* monoclinic ZrO₂, Te substitutional on O (TeO), charge +1, spin 1/2, on the O site with 3 Zr at a mean 2.09 Å, about C1 symmetry, nucleus: Zr with 6 O at 2.04 to 2.31 Å and 1 Te at 2.71 Å, 2.71 Å from the atom with the most spin: r2SCAN on HSE06 geometries (remark: this charge is never the stable one; the sign means little, as η is near 1) ⁹¹Zr nuclear quadrupole coupling constant (NQCC) 25.9 MHz
* HfZrO4 (space group Pc), La on Zr's site next to Sc on Hf's site, polar orthorhombic phase, Hf and Zr in alternate (001) planes, charge -1, spin 1/2, about C1 symmetry, nucleus: Zr with 7 O at 2.03 to 2.28 Å, 2.09 Å from the atom with the most spin: DD-PBE0 on HSE06 geometries (remark: this charge is never the stable one) ⁹¹Zr nuclear quadrupole coupling constant (NQCC) 38.2 MHz, net unpaired spin inside the atomic Voronoi polyhedron -0.015 electrons